First-principles data

| Compound | Case | Theory | Remark | Defect charge q stable over the whole Si₀.₇₅Ge₀.₂₅ bandgap [e] |
|---|---|---|---|---|
| interstitial H near the interface of nitrided SiO2 on Si0.75Ge0.25(110) strained to Si | 0.5 Å into the amorphous SiO2 from interface 1, bonded to 1 N at charge +1, bonded to 1 Si at charge -1 | HSE06 | one site in one model; shallow levels aren't counted | 1 |